Compound	Symmetry	Case	Method	Remark	Effective mass of electrons [m0]
C8H7BrO2	P-1	-	r2SCAN+D4	doubtful	6.35
GeTi₄C₄Sn	I4̄, no. 82	-	r2SCAN meta-GGA	-	1.26
InSiP	R3m, no. 160	-	DFT (PBEsol)	doubtful	0.18
SiH3Cl	Cmc21	-	rev-vdW-DF2	-	0.70
C₁₄H₈S₆	P2₁/c, no. 14	pressurized to 2 GPa	r2SCAN+D4	-	1.86
Sr₂SiPtO₆	I4/m, no. 87	-	WC	-	1.02
Ag₂PbSiO₄	I4̄, no. 82	-	r2SCAN meta-GGA	-	0.93
NaCu2InTiSe4	P-42m	-	HSE06 hybrid DFT	-	0.72
Hf2SnS2Se4	P3m1	at 2 GPa	rev-vdW-DF2	doubtful: the gap is so narrow that the bands may be inverted	0.40
CsKH₂Cl₄	I422, no. 97	keeping the CsKH₂Br₄ lattice	SCAN	-	0.47
Zn₂Si₂SbPAs₂	C2, no. 5	-	DFT (PBEsol)	-	0.15
S (sulphur)	P2₁/c, no. 14	-3.6% uniaxial deformation along [001]	r2SCAN+D3(BJ)	-	0.80
pyrite platinum pernitride	-	-1.5% equibiaxial strain in (111), other strain components zero	DFT-LDA	doubtful	0.59
Sr2SiCN4	C2/m	-2.4% biaxial strain in the (001) plane, other dimensions held	DFT (PBEsol)	-	0.55
C₆H₁₄O₅	C2, no. 5	pressurized to 1.5 GPa	r2SCAN+rVV10	-	3.15
Cs₃SO₄Cl	P4̄3m, no. 215	-	r2SCAN+rVV10	-	0.49
BaTi₂SnO₆	P4/mmm, no. 123	-	r2SCAN meta-GGA	doubtful	0.67
montroydite (mercury(II) oxide)	-	-	v2-sregTM	-	1.23
Ca2AuO2Cl	R-3m	-1% biaxial strain in the (0001) plane	HSE06 hybrid DFT	-	0.52
NiO (nickel(II) oxide)	R3̄m, no. 166	+1.5% uniaxial deformation along [11̄00]	r2SCAN meta-GGA	doubtful	1.08
C₃H₁₂AlN	R3m, no. 160	+2.4% (112̄0) biaxial strain	HSE06+D3	-	1.55
Sr₃Ga₂Cu₂O₅Se₂	I4/mmm, no. 139	-	r2SCAN meta-GGA	doubtful: the gap is so narrow that the bands may be inverted	0.16
BiNbO₄ (bismuth niobate)	P1̄, no. 2	+1% (010) biaxial strain	DFT (PBEsol)	-	1.02
C₂H₄N₂Se₂	P2₁/c, no. 14	pressurized to 2 GPa	rVV10	doubtful	1.40